Simulation summary

formula, case, theory, total net spin on arsenic atoms [electrons], total net spin on iron atoms [electrons], total net spin on gallium atoms [electrons]
GaAs (gallium monoarsenide), "Fe at an interstitial site, charge +1, spin 3/2, about C3v symmetry", r2SCAN on HSE06 geometries, 0.10, 2.84, 0.06